Calculated properties

| Formula | Symmetry | System | Theory | Seebeck coefficient α for a doping density of 1e+18/cm³ at room temperature [uV/K] | Seebeck coefficient α for a doping density of 1e+19/cm³ at room temperature [uV/K] | Seebeck coefficient α for a doping density of 1e+20/cm³ at room temperature [uV/K] | Seebeck coefficient α for a doping density of 1e+21/cm³ at room temperature [uV/K] |
|---|---|---|---|---|---|---|---|
| InAlS3 | Cmc21 | holes | r2SCAN + spin-orbit coupling | 677 | 479 | 283 | 103 |
| tetragonal Ag2TeF6 | P4_2/mnm | electrons as charge carriers | HSE06 + spin-orbit coupling | -691 | -492 | -295 | -106 |